{"compound": "gaseous Ni(CO)2(NMe3)", "system": "name: dicarbonyl(trimethylamine)nickel", "method": "r2SCAN-D4//ωB97X-D3(BJ)", "remark": "not checked against measurements; the double hybrid and the other functionals disagree; more diffuse functions might bind the anion more; the ion is at best metastable", "anion vertical detachment energy [eV]": 0.32}
{"compound": "gaseous OsCl3", "system": "name: osmium trichloride", "method": "B2GP-PLYP-D3(BJ)//ωB97X-D3(BJ)", "remark": "not checked against measurements; includes a large, rough spin-orbit shift", "anion vertical detachment energy [eV]": 3.04}
{"compound": "gaseous W(PH3)", "system": "name: (phosphine)tungsten", "method": "r2SCAN-D4//ωB97X-D3(BJ)", "remark": "not checked against measurements", "anion VDE (rearranged anion structure) [eV]": 1.17}
{"compound": "gaseous CHBr", "system": "name: bromomethylene", "method": "CCSD(T)//ωB97X-D3(BJ)", "remark": "not checked against measurements", "anion vertical detachment energy [eV]": 1.67}
{"compound": "gaseous ZrI2", "system": "name: zirconium diiodide", "method": "r2SCAN-D4//ωB97X-D3(BJ)", "remark": "not checked against measurements; a ground state's spin is unsure; probably a little low, as the bonds to iodine come out too short", "anion vertical detachment energy [eV]": 1.49}
{"compound": "gaseous SiH2FCl", "system": "name: chlorofluorosilane", "method": "B2GP-PLYP-D3(BJ)//ωB97X-D3(BJ)", "remark": "not checked against measurements; the ion is at best metastable", "anion vertical detachment energy [eV]": 2.23}
{"compound": "gaseous OsMe4", "system": "name: tetramethylosmium", "method": "ωB97M-V//ωB97X-D3(BJ)", "remark": "not checked against measurements; spin-contaminated", "anion vertical detachment energy [eV]": 1.38}
{"compound": "gaseous FeOCl", "system": "name: chlorooxoiron", "method": "ωB97M-V//ωB97X-D3(BJ)", "remark": "not checked against measurements", "anion vertical detachment energy [eV]": 2.87}
{"compound": "gaseous ZrF4(NH3)", "system": "name: amminetetrafluorozirconium", "method": "r2SCAN-D4//ωB97X-D3(BJ)", "remark": "not checked against measurements; the ion is at best metastable", "anion vertical detachment energy [eV]": 0.92}
{"compound": "gaseous ZrCl(OH)", "system": "name: chloro(hydroxo)zirconium", "method": "r2SCAN-D4//ωB97X-D3(BJ)", "remark": "not checked against measurements", "anion vertical detachment energy [eV]": 0.90}
{"compound": "gaseous ReH2", "system": "name: rhenium dihydride", "method": "r2SCAN-D4//ωB97X-D3(BJ)", "remark": "not checked against measurements", "anion vertical detachment energy [eV]": 1.27}
{"compound": "gaseous AlF3(NHMe2)", "system": "name: (dimethylamine)trifluoroaluminium", "method": "B2GP-PLYP-D3(BJ)//ωB97X-D3(BJ)", "remark": "not checked against measurements; the ion is at best metastable", "VDE (fragmented anion, loosely held together) [eV]": 2.49}